According to DFT (PBEsol), a neutral P vacancy (V<sub>P</sub>) (site 4 of 4) in Ga<sub>2</sub>In<sub>5</sub>P<sub>4</sub>As<sub>3</sub> in Cm, #8 (42-atom cell, μ<sub>i</sub> = μ<sub>i</sub>(pure element)) has a formation energy of 2.60 eV. According to r²SCAN+SOC, Si substituting for C (site 3 of 3) in Y4C5 in Pbam (1 in 20) has an electronic density of states near the Fermi level (within about 0.4 eV) of 0.301 states/eV per atom.